Calculated properties

Task: estimate the PET-OMat-S (machine-learned potential) result for Bi3AsSe2 (C2/c) (remark: doubtful: it relaxed to a cell whose proportions differ from the given one's by over 8%).
Answer: formation energy -0.11 eV per atom

Task: estimate the DFT (PBEsol) result for CoPd3Se6 (R-3).
Answer: formation energy -0.31 eV per atom

Task: estimate the DFT (LDA) result for Al4TeSeS2 (Cm).
Answer: formation energy -0.69 eV per atom

Q: What does r²SCAN+rVV10 give for WCr8 (I4/mmm, No. 139) (remark: doubtful: it includes the strain energy of another functional's geometry)?
A: The formation energy is 0.27 eV per atom.

Q: What does DFT (r2SCAN) give for In4PAs3 (R-3m, No. 166) (remark: doubtful: it includes the strain energy of another functional's geometry)?
A: The formation energy is -0.13 eV per atom.

Task: estimate the DFT (LDA) result for Y2Sc5N7 (C2/m, No. 12) (remark: doubtful: it includes the strain energy of another functional's geometry).
Answer: formation energy -2.27 eV per atom

Q: What does DFT (r2SCAN) give for BaNiO3 (P63mc) (remark: doubtful)?
A: The formation energy is -1.96 eV per atom.

Q: What does hybrid DFT (HSE06) give for a sheet of SiSb2Te4 (R-3m) (1 layer) (remark: doubtful: it includes the strain energy of another functional's geometry)?
A: The formation energy is -0.01 eV per atom.

Task: estimate the hybrid DFT (HSE06) result for Sc4SbTe3 (I4/mmm, No. 139) (remark: doubtful: it includes the strain energy of another functional's geometry).
Answer: formation energy -1.24 eV per atom

Task: estimate the DFT (r2SCAN) result for Hg3STe2 (Imm2, No. 44).
Answer: formation energy -0.19 eV per atom

Q: What does hybrid DFT (HSE06) give for MgHf4N5 (I4/m, No. 87) (remark: doubtful: it includes the strain energy of another functional's geometry)?
A: The formation energy is -1.70 eV per atom.

Q: What does DFT (r2SCAN) give for NaLi3Ca4Tl4Sn4 (P-43m, No. 215)?
A: The formation energy is -0.45 eV per atom.

Task: estimate the WC result for HfTiPd4 (Cmmm, No. 65) (remark: doubtful: it includes the strain energy of another functional's geometry).
Answer: formation energy -0.73 eV per atom

Q: What does DFT (PBEsol) give for Li2BeGeSe4 (I-4, No. 82)?
A: The formation energy is -0.79 eV per atom.

Q: What does PET-OMAD-S (machine-learned potential) give for Cd4SSe2Te (I-42m, No. 121)?
A: The formation energy is -0.53 eV per atom.

Q: What does DFT (PBEsol) give for Zr6SnGeSi2 (Amm2, No. 38)?
A: The formation energy is -0.84 eV per atom.